Calculated properties

We ran rev-vdW-DF2//r2SCAN+rVV10 on the reaction O-TiBr3* + H2O → O-TiBr2(OH)* + HBr (co-reactant's ligand exchange; following O-H* + TiBr4 → O-TiBr3* + HBr; the grafted Ti is bonded to one O of the surface) on low-cristobalite SiO$_{2}$(101) carrying 4.9 single (Q³) SiOH groups per 100 Å² (1.63 nm² cell) (remark: not checked against measurements) and found that its reactant adsorption energy (negative if bound) is -0.90 eV, its reaction energy with reactants and products at infinite separation is 0.05 eV, its reaction energy from isolated reactants to adsorbed products (before desorption) is -0.33 eV and its energy of desorption of the volatile reaction product is 0.38 eV.